First-principles data

Ca3Zn5Ge (space group Ima2) was studied in DFT-PBEsol, where its cell volume per atom equals 20.0 Å^3/atom.

Within PBE0, Lu3Ga2B3O12 (space group No. 230) is found to have a cell volume per atom of 9.3 Å^3/atom.

ZrGeTe3 (space group Pnma) was studied in r²SCAN+D4, where its cell volume per atom equals 32.3 Å^3/atom.

Within r²SCAN+rVV10, CsAuHg (space group No. 44) is found to have a cell volume per atom of 30.7 Å^3/atom.

CaEu3Se4 (space group No. 65) was studied in r²SCAN+rVV10, where its cell volume per atom equals 27.6 Å^3/atom.

Fe2CoPt (space group P4/mmm) was studied in DFT (r2SCAN), where its cell volume per atom equals 12.9 Å^3/atom.

Nd3O3(BO3) (space group Cmc21) was studied in DFT-PBE, where its cell volume per atom equals 14.6 Å^3/atom.

Li15Y3Cu2 (space group No. 123) was studied in DFT (r2SCAN), where its cell volume per atom equals 21.4 Å^3/atom.

Within DFT (r2SCAN), CsYSe2 (space group No. 194) is found to have a cell volume per atom of 32.5 Å^3/atom.

Within r²SCAN+rVV10, Rb2PtI5 (space group No. 123) is found to have a cell volume per atom of 41.9 Å^3/atom.

Within r²SCAN+rVV10, I2O5 (space group No. 14) is found to have a cell volume per atom of 14.9 Å^3/atom.

Within DFT (r2SCAN), ZrAl (space group No. 183) is found to have a cell volume per atom of 19.3 Å^3/atom.

Within r²SCAN+U, VTcCl4F2 (space group No. 12) is found to have a cell volume per atom of 21.0 Å^3/atom.

Bi2CuGeO6 (space group No. 15) was studied in DFT (r2SCAN), where its cell volume per atom equals 15.3 Å^3/atom.

Cs2Ag2CrS4 (space group P42/mcm) was studied in r²SCAN+rVV10, where its cell volume per atom equals 26.9 Å^3/atom.

Within r²SCAN+rVV10, BaHfSe3 (space group No. 62) is found to have a cell volume per atom of 27.6 Å^3/atom.